At the r2SCAN level, Ir$_{2}$CoGa (I4/mmm, No. 139) (spin-paired calculation) shows a calculated density of 16.27 g/cm³, a cohesive energy E$_{c}$ of 5.53 eV per atom and a DOS(E$_{F}$) of 0.886 per eV per atom.
At the r2SCAN level, MgSc$_{3}$CrZr$_{3}$N$_{8}$ (R$\bar{3}$m, No. 166) shows a shear modulus of 171 GPa and an elastic modulus of 410 GPa.
At the HSE06 level, Ba12Hf6Zr5TiO36 (P4/mmm) shows a computed band gap of 4.26 eV.
At the Boltzmann equation in r²SCAN level, MgCo$_{2}$O$_{4}$ (P4$_{1}$22, No. 91) (remark: without scattering by spins) shows a ratio of largest to smallest principal lattice thermal conductivity at 300 K from the phonon Boltzmann equation at the r²SCAN level of 1.05, a minimum over directions of the lattice thermal conductivity κ$_{l}$ at 300 K from r2SCAN Boltzmann transport of 30.49 W/(m·K) and a BTE-calculated mean phonon thermal conductivity κ$_{ph}$ at 300 K using the r²SCAN functional of 31.03 W/(m·K).
According to r2SCAN, the (10$\bar{1}$0) facet of ZnSc$_{4}$N$_{3}$ (P6$_{3}$/mmc, No. 194) has a surface energy per unit area of 1.31 J/m^2.
According to r²SCAN+rVV10, LiZr$_{4}$S$_{7}$ (P$\bar{3}$m1, No. 164) has a majority-minus-minority spin polarisation of the current of 0.00 %, a root-mean-square Fermi speed ⟨v_F²⟩^(1/2) of 4.24 10⁵ m/s, a smallest unscreened plasma frequency for any polarisation direction of 0.15 eV, a resistivity–MFP product of 25.4 10⁻¹⁶ Ω m², a (ρλ)_min (best transport axis) of 16.9 10⁻¹⁶ Ω m² and an a-axis plasma frequency of 3.61 eV.
According to r2SCAN, YTa$_{2}$O$_{6}$ (Pmc2$_{1}$, No. 26) has a V/N of 13.0 Å³/atom.
According to r²SCAN+rVV10, CsKSb (R$\bar{3}$m, No. 166) has a lattice thermal conductivity along the a axis at 300 K from the Boltzmann transport equation with r2SCAN of 0.54 W/(m·K), a r2SCAN lattice thermal conductivity κ$_{L}$ in the b direction at 300 K from the phonon Boltzmann equation of 0.54 W/(m·K), a lattice contribution to the c-axis thermal conductivity at 300 K from Boltzmann transport theory at the r2SCAN level of 0.43 W/(m·K), a thermal-conductivity-weighted median phonon mean free path at 300 K from r2SCAN BTE calculations of 13.4 nm, a direction-averaged phonon thermal conductivity of the isotopically pure crystal at 300 K from the Boltzmann transport equation with r2SCAN of 0.50 W/(m·K) and a τ$_{4ph}$⁻¹/τ$_{tot}$⁻¹ for heat-carrying modes (r2SCAN-BTE, T = 300 K) of 15.2 %.
According to r²SCAN+rVV10, the (0001) surface of TiSeS (P-3m1) has a surface energy per unit area of 0.18 J/m^2.
At the r2SCAN level, MgPTe3 (R-3) shows a B$_{0}$ of 17 GPa.
At the HSE06 level, AgThNSe (P4/nmm, No. 129) shows an E$_{form}$ of -1.39 eV per atom.
According to r²SCAN+rVV10, Na$_{2}$SnS$_{3}$ (C2/m, No. 12) has an E$_{form}$ of -1.05 eV per atom.
At the HSE06 level, Ag2Bi2WO7 (Cc) shows a computed smallest direct band-gap energy E$_{g}$,dir of 2.88 eV.
According to r2SCAN, CsBa2Pd2Si15 (R3) has a B$_{0}$ of 78 GPa.
At the Meep, on r²SCAN level, Hf$_{2}$InB$_{2}$ (P$\bar{6}$m2, No. 187) shows a dense L/S contrast of the mask of 96.0 % and a mask-induced best-focus difference between two pitches of 6.3 nm.
According to r2SCAN, the (110) facet of K$_{2}$IrTaO$_{6}$ (Fm$\bar{3}$m, No. 225) has an electron work function of 5.53 eV.
At the r2SCAN level, BaCdSiS4 (Ama2) shows an optical permittivity ε$_{opt}$ of 4.60.
According to HSE06 with independent particles, at long wavelengths, Rb$_{4}$Pd$_{2}$PoSe$_{2}$S (Pmm2, No. 25) (wavelength: 589) has a long-wavelength refractive index (HSE06-IPA) of 2.51 and a Δn(ω→0) (IPA on HSE06 bands) of 0.864.
According to r2SCAN, Sr$_{3}$LaO$_{4}$ (Pm$\bar{3}$m, No. 221) has a lowest of the three principal plasma energies of 3.71 eV, a ratio of the second-largest to the largest principal plasma energy of 1, a solar absorptivity of a planar surface of 55 %, a visible light transmittance of a film 200 nm thick of 11 %, a plasmonic quality factor −ε$_{1}$/ε$_{2}$ at 555 nm of 0.00 and a reflectance at 555 nm of 6 %.
According to perturbation theory (r²SCAN), NaHgCdInTe$_{4}$ (I$\bar{4}$, No. 82) (temperature: 600, bands: hse06, carriers: holes, doping: 19) has a high-frequency dielectric constant ε$_{∞}$ used in the AMSET calculation of 8.0.
At the HSE06 level, NaTi$_{3}$W$_{2}$Fe$_{2}$Co$_{3}$As$_{6}$ (P3m1, No. 156) shows a computed smallest direct band-gap energy E$_{g}$,dir of 1.47 eV.
According to r²SCAN+rVV10, Zn$_{2}$InNS$_{2}$ (Imm2, No. 44) has a shear modulus of 39 GPa and an elastic modulus of 104 GPa.
According to r2SCAN, La$_{9}$BiP$_{6}$S$_{2}$ (P2/m, No. 10) has a V/N of 28.2 Å³/atom.
According to r2SCAN, K$_{13}$Na$_{2}$Te (P$\bar{3}$m1, No. 164) has an E$_{form}$ of -0.18 eV per atom.
At the BSE on r²SCAN level, (NO)(BF4) (P212121) (element: N) shows an energy of the first N K-edge peak below the conduction band minimum (BSE) of 8.4 eV and a N K-edge linear dichroism of 17.54 Mb.
According to r2SCAN, Ga$_{12}$O$_{17}$(OH) (Cm, No. 8) has a V/N of 10.4 Å³/atom.
According to HSE06, In2SeS (P212121) has a computed band gap of 1.87 eV.
According to HSE06, 2H-MoSe$_{2}$ has a minimum vertical separation between the two lowest conduction bands near the CBM (HSE06, up to 5 eV) of 0.62 eV and a limited density-of-states mass m$_{d}$ for electrons with the HSE06 hybrid functional of 1.79 m_0.
According to r2SCAN, Ti$_{3}$O$_{3}$N$_{2}$ (Cmcm, No. 63) has an E$_{form}$ of -2.60 eV per atom.
According to r²SCAN's bands fitted to HSE06's (with spin-orbit coupling), Sr$_{4}$PtBi$_{2}$ (I$\bar{4}$2d, No. 122) (temperature: 900, bands: hse06, carriers: electrons, doping: 19) has an input bandgap (HSE06+SOC) of 0.63 eV.
At the DD-r²SCANH with spin-orbit coupling level, InSi$_{2}$P (Pmn2$_{1}$, No. 31) shows a lowest direct band-to-band transition energy minus band gap in DD-r2SCANH of 0.09 eV.
According to HSE06, CaCuP$_{3}$ (P2$_{1}$2$_{1}$2$_{1}$, No. 19) has a computed smallest direct band-gap energy E$_{g}$,dir of 1.74 eV.